Calculated properties

PBEsol at r²SCAN's lattice gives Nᵢ–C_Si in diamond cubic Si (charge 0, C1 symmetry, local vibrational mode: the highest of 5) a harmonic frequency calculated in the 64-atom host supercell with one k-point of 843 1/cm.
rev-vdW-DF2 predicts that the band of the antisymmetric N-C stretch of CH3 bonded to N (mixed with the skeletal bend at Si bonded to C, two N and O; the higher in wavenumber of 2 such; one mode per cell) at the reacting site after the step O-H* + SiMe2(NMe2)2 → O-SiMe(NMe2)2* + CH4 on alpha-cristobalite SiO₂ (101) surface carrying 4.9 × 10¹⁴ single silanols/cm² (1.6 nm² cell) (remark: such values missed their lab check in r2SCAN+rVV10; the product may have lower forms) has an ω_harm of 1179 1/cm.